Relaxed structures from a DFT study of VCp2 adsorbed on bare Cu(111)

They can include metastable forms and reference structures, such as a clean host or a free molecule. Learned potentials proposed many of the starting structures, and made any amorphous part.

A slab (C10Cu64H10V, net moment 2.5 μB), relaxed in r2SCAN+rVV10 with the first 32 atoms held:
85
Lattice="10.07 0 0 -5.035 8.7209 0 0 0 27" pbc="T T F"
Cu 0 1.454 5
Cu 2.518 1.454 5
Cu 5.035 1.454 5
Cu 7.553 1.454 5
Cu -1.259 3.634 5
Cu 1.259 3.634 5
Cu 3.776 3.634 5
Cu 6.294 3.634 5
Cu -2.518 5.814 5
Cu 0 5.814 5
Cu 2.518 5.814 5
Cu 5.035 5.814 5
Cu -3.776 7.994 5
Cu -1.259 7.994 5
Cu 1.259 7.994 5
Cu 3.776 7.994 5
Cu 1.259 0.727 7.056
Cu 3.776 0.727 7.056
Cu 6.294 0.727 7.056
Cu 8.811 0.727 7.056
Cu 0 2.907 7.056
Cu 2.518 2.907 7.056
Cu 5.035 2.907 7.056
Cu 7.553 2.907 7.056
Cu -1.259 5.087 7.056
Cu 1.259 5.087 7.056
Cu 3.776 5.087 7.056
Cu 6.294 5.087 7.056
Cu -2.518 7.267 7.056
Cu 0 7.267 7.056
Cu 2.518 7.267 7.056
Cu 5.035 7.267 7.056
Cu 2.477 0.031 9.101
Cu 4.998 0.034 9.099
Cu 7.519 0.024 9.093
Cu 10.033 0.024 9.097
Cu 1.227 2.195 9.106
Cu 3.738 2.199 9.114
Cu 6.253 2.201 9.109
Cu 8.776 2.202 9.099
Cu -0.038 4.378 9.094
Cu 2.489 4.372 9.105
Cu 4.994 4.375 9.108
Cu 7.513 4.377 9.1
Cu -1.297 6.559 9.087
Cu 1.217 6.561 9.082
Cu 3.742 6.564 9.089
Cu 6.262 6.564 9.089
Cu -0.046 1.479 11.139
Cu 7.51 1.48 11.13
Cu -1.305 3.659 11.137
Cu 1.203 3.656 11.12
Cu 6.255 3.66 11.145
Cu -2.564 5.839 11.128
Cu -0.046 5.838 11.122
Cu 2.464 5.853 11.092
Cu 4.997 5.851 11.104
Cu -3.828 8.022 11.125
Cu -1.307 8.012 11.088
Cu 1.218 8.018 11.103
Cu 3.73 8.024 11.131
Cu 2.473 1.486 11.181
Cu 4.985 1.492 11.178
Cu 3.736 3.64 11.172
H 3.572 4.903 13.063
H -1.784 8.173 13.327
H 5.824 0.283 13.464
H 1.258 3.822 13.912
C 3.401 4.434 14.027
C 5.084 0.358 14.25
C -1.304 8.646 14.174
C 2.172 3.893 14.486
V 3.734 2.202 14.561
H 5.383 4.672 15.01
C 4.354 4.349 15.068
C 3.114 0.183 15.418
C 5.3 0.881 15.544
H -2.951 8.699 15.668
C 2.363 3.483 15.824
H 6.224 1.305 15.909
C 3.708 3.768 16.185
C 4.086 0.767 16.269
H 1.625 3.012 16.456
H 4.166 3.56 17.14
H 3.923 1.085 17.287

A slab (C10Cu64H10V, net moment 2.5 μB), relaxed in r2SCAN+rVV10 with the first 32 atoms held:
85
Lattice="10.07 0 0 -5.035 8.7209 0 0 0 27" pbc="T T F"
Cu 0 1.454 5
Cu 2.518 1.454 5
Cu 5.035 1.454 5
Cu 7.553 1.454 5
Cu -1.259 3.634 5
Cu 1.259 3.634 5
Cu 3.776 3.634 5
Cu 6.294 3.634 5
Cu -2.518 5.814 5
Cu 0 5.814 5
Cu 2.518 5.814 5
Cu 5.035 5.814 5
Cu -3.776 7.994 5
Cu -1.259 7.994 5
Cu 1.259 7.994 5
Cu 3.776 7.994 5
Cu 1.259 0.727 7.056
Cu 3.776 0.727 7.056
Cu 6.294 0.727 7.056
Cu 8.811 0.727 7.056
Cu 0 2.907 7.056
Cu 2.518 2.907 7.056
Cu 5.035 2.907 7.056
Cu 7.553 2.907 7.056
Cu -1.259 5.087 7.056
Cu 1.259 5.087 7.056
Cu 3.776 5.087 7.056
Cu 6.294 5.087 7.056
Cu -2.518 7.267 7.056
Cu 0 7.267 7.056
Cu 2.518 7.267 7.056
Cu 5.035 7.267 7.056
Cu 2.471 0.015 9.112
Cu 4.997 0.018 9.097
Cu 7.525 0.012 9.106
Cu 10.032 0.013 9.108
Cu 1.227 2.204 9.09
Cu 3.741 2.198 9.087
Cu 6.252 2.197 9.082
Cu 8.773 2.204 9.086
Cu -0.036 4.384 9.098
Cu 2.478 4.388 9.095
Cu 4.996 4.396 9.104
Cu 7.518 4.386 9.091
Cu -1.293 6.566 9.096
Cu 1.222 6.562 9.1
Cu 3.739 6.561 9.112
Cu 6.252 6.563 9.11
Cu -0.044 1.493 11.087
Cu 2.474 1.481 11.125
Cu 4.988 1.479 11.126
Cu 7.502 1.485 11.1
Cu -1.304 3.665 11.127
Cu 1.212 3.666 11.131
Cu 3.718 3.651 11.1
Cu 6.257 3.651 11.091
Cu -2.555 5.845 11.12
Cu -0.047 5.843 11.137
Cu 2.463 5.843 11.142
Cu -1.306 8.021 11.14
Cu 1.207 8.02 11.131
Cu 4.983 5.866 11.174
Cu -3.826 8.018 11.182
Cu 3.733 8.011 11.183
H 5.104 4.587 13.014
H 7.901 0.579 13.441
H 0.442 1.287 13.35
C 5.192 5.042 13.996
H -2.728 5.628 14.078
C 8.625 0.46 14.236
C -0.073 0.829 14.186
V 4.845 7.271 14.547
C 6.382 5.556 14.57
H 3.128 4.812 14.793
C 4.151 5.121 14.949
C 0.51 0.531 15.436
C 3.327 8.657 15.521
H 1.545 0.683 15.703
C 6.078 5.941 15.895
H 2.378 8.274 15.866
C 4.702 5.67 16.13
C 4.533 8.704 16.265
H -3.306 6.388 16.599
H 4.165 5.87 17.045
H 4.664 8.366 17.281
